{"formula": "ordered AlP₀.₈₇₅As₀.₁₂₅", "sg": "F-43m", "case": "using the Ga₈P₇As cell parameters", "xc": "r²SCAN+D4", "computed smallest direct gap [eV]": 1.706}
{"formula": "Ti₅VC₃N₃", "sg": "P3m1", "xc": "GGA-PBEsol", "C33 [GPa]": 546.3, "C44 [GPa]": 221.5, "Poisson's ratio (Voigt–Reuss–Hill average)": 0.209, "v_L (polycrystal) [km s⁻¹]": 10.29, "polycrystalline transverse sound velocity [km s⁻¹]": 6.236, "Θ_D (elastic) [K]": 971.8}
{"formula": "ordered Sc₀.₄In₀.₆N", "sg": "Imm2", "xc": "GGA-PBEsol", "mean atomic volume [Å³ per atom]": 14.9}
{"formula": "TaVW₂", "sg": "P2/m", "case": "using the TaNbW₂ cell parameters", "xc": "GGA-PBEsol", "electron-phonon resistivity at 300 K [μΩ-cm]": 12.0}
{"formula": "SrCu₄In", "sg": "F-43m", "xc": "LAK", "computed electronic band gap [eV]": 0.00}
{"formula": "VPt", "sg": "P4/mmm", "case": "+1.5% (100) biaxial strain", "xc": "GGA-PBEsol", "lowest Γ-point phonon frequency excluding acoustic modes (imaginary reported as negative) [1/cm]": 159.9}
{"formula": "InBiS₄", "sg": "P2/c", "xc": "rSCAN", "remark": "doubtful: it includes the strain energy of another functional's geometry", "formation energy from the elements [eV per atom]": -0.29}
{"formula": "CaLu₂AlO", "sg": "P4/mmm", "xc": "HSE", "bulk modulus [GPa]": 76}